Computed values

Formula; System; Functional; Remark; Solution energy (taking up rock-salt BaO and giving off rutile TiO2) [eV per Ba]
a free-standing (110) film of 6 cation layers cut from rutile (P42/mnm) TiO2; 2×1 cell, bare, doped with 1 Ba for Ti and 1 O vacancy per 38 Å² cell, dopants in the outermost cation layer; one-shot HSE06 on r2SCAN+rVV10 orbitals and geometries; not checked against measurements; -0.544